Simulation summary

Q: What does a learned potential (on structures that it relaxed and DFT didn't) give for Ba$_3$SrIrPt$_3$ intermetallic in P6$_3$/mmc, #194 (ion: Pt, by: vacancy, directions: 1)?
A: The vacancy-mediated Pt migration barrier (MLIP) is 0.43 eV.